Calculated properties

OH-terminated m-HfO2(-111) (terminal OH: 2.3 nm⁻², bridging OH: 2.3 nm⁻²), Mo atom (in MoO2; bonded to 2 O, and to 3 O of the surface) of the adsorbed product of the step O-H* + O-MoO2Cl* → (O)2MoO2* + HCl (earlier: MoO2Cl2 binds at O-H and loses Cl as HCl), coverage 0.76 × 10¹⁴ cm⁻²
functional: r2SCAN+rVV10
remark: the product may have lower forms
shortest bond length Mo-O: 1.68 Å
longest bond length Mo-O: 1.83 Å
shortest bond length Mo-O (to the surface): 1.81 Å
longest bond length Mo-O (to the surface): 2.41 Å
height above the adsorbate-free surface's top heavy atom: 0.8 Å